HfO4Zr in Pc, No. 7, complex formed by Al incorporated on the Zr sublattice and Ga incorporated on the Hf sublattice, polar orthorhombic phase, Hf and Zr in alternate (001) planes, charge -1, spin 1/2, about C1 symmetry, nucleus: Zr with 7 O at 2.01 to 2.42 Å, 2.42 Å from the atom with the most spin
functional: DD-PBE0 on HSE06 geometries
remark: this charge is never the stable one; the isotropic part is numerically unsure by about 3 MHz; the isotropic part lacks core polarization
isotropic component of the ⁹¹Zr hyperfine tensor: 6.56 MHz

amorphous oxide with a metal composition of In:Ga:Zn = 1:1:2, Zn atom (bonded to 4 O; 3.06 Å from the defect) at an O vacancy (charge +2; the missing O was bonded to 2 Ga and 1 Zn; nearest metals Zn at 2.6 Å, Ga at 2.9 Å, Ga at 3.0 Å, Zn at 3.1 Å and Zn at 3.2 Å)
functional: r2SCAN
remark: not checked against measurements; a learned potential made the glass; includes a lasting rearrangement of the glass; without the cell's charged background, about 0.2 eV higher per unit of positive charge; with the core hole its sign may differ
initial-state Zn 1s core-level shift (CLS) from the mean Zn binding energy in the defect-free film: -0.06 eV
initial-state chemical shift of the Zn 1s XPS binding energy from the same atom's defect-free value: 0.05 eV

gaseous SiH3(nPr), name: propylsilane
functional: binary-encounter-Bethe (BEB) theory on G0W0 levels//ωB97X-D3(BJ)
remark: not checked against measurements
electron kinetic energy at the ionisation cross-section peak (E_peak): 68 eV

amorphous ternary oxide containing gallium and zinc in a mole ratio of 5 to 1, O atom (bonded to 2 Ga and 1 Zn; 3.60 Å from the defect) at an O vacancy holding two H (charge +2; as one H on metal and a hydroxyl; the missing O was bonded to 3 Ga; nearest metals Ga at 1.6 Å, Ga at 2.6 Å, Ga at 3.0 Å, Ga at 3.3 Å and Ga at 3.3 Å)
functional: r2SCAN
remark: not checked against measurements; a learned potential made the glass; without the cell's charged background, about 0.2 eV higher per unit of positive charge; with the core hole its sign may differ
initial-state O 1s core-level shift (CLS) from the mean O binding energy in the defect-free film: 0.17 eV
initial-state chemical shift of the O 1s XPS binding energy from the same atom's defect-free value: 0.13 eV

substitutional H at a site 0.7 Å below the Ru(10-10) surface, H at the side of the vacancy, vacancy formation included
functional: RPBE on rescaled rev-vdW-DF2 geometries
remark: the same calculation in rev-vdW-DF2 missed its lab check on pure metals
ΔE_sub for H replacing Ru, gas-phase ½ H2 and solid Ru references: 1.13 eV
segregation energy E_seg with respect to the same type of site at a depth of 4.6 Å (negative if this site is favoured): -1.33 eV

amorphous ternary oxide containing indium and gallium in a mole ratio of 3 to 1, In atom (neighbours O at 2.10, 2.10, 2.22, 2.34 and 2.43 Å; H at 1.82 Å; nearest metal In at 3.23 Å; 1.82 Å from the defect) at interstitial H (charge -1; as H on metal; nearest metals In at 1.8 Å, In at 1.9 Å, Ga at 2.8 Å, In at 3.1 Å and In at 3.4 Å)
functional: HSE06 ΔSCF on r²SCAN geometries
remark: not checked against measurements; a learned potential made the glass; usually not the lowest form at this charge; without the cell's charged background, about 0.2 eV higher per unit of positive charge
In 3d core-level binding energy shift relative to the In average in the defect-free film: -0.12 eV

amorphous ternary oxide containing gallium and zinc in a mole ratio of 1 to 5, Ga atom (neighbours O at 1.84, 1.85 and 1.86 Å; H at 1.62 Å; nearest metal Zn at 3.01 Å; 1.62 Å from the defect) at an O vacancy holding one H (charge +1; as H on metal; the missing O was bonded to 2 Ga and 1 Zn; nearest metals Ga at 1.7 Å, Zn at 2.0 Å, Ga at 2.9 Å, Zn at 3.1 Å and Ga at 3.4 Å)
functional: LAK on r²SCAN geometries
remark: such values missed their lab check; a learned potential made the glass
nuclear quadrupole coupling constant C_Q of ⁷¹Ga: 7.8 MHz
η (EFG): 0.73

substitutional nitrogen (N_O) near the interface in an amorphous Al2O3-on-InGaZnO4 stack, both layers amorphous, distance to interface 2 = 1.4 Å, in a-Al2O3, Al coordination number 3
functional: TASK
remark: one site in one model; a metastable level in HSE06; the glass itself may hold the carrier; not converged with the cell's size; the same calculation in HSE06 missed its lab check
+2/+1 CTL referenced to the VBM of amorphous InGaZnO4: 0.18 eV